Simulation summary

gaseous ScH2, name: scandium dihydride | CCSD(T)//ωB97X-D3(BJ) (remark: not checked against measurements) | IE_v: 6.83 eV | EA_vert: 0.80 eV | electron affinity E(optimized neutral) − E(optimized anion): 0.84 eV | vertical electron detachment energy of the anion: 0.92 eV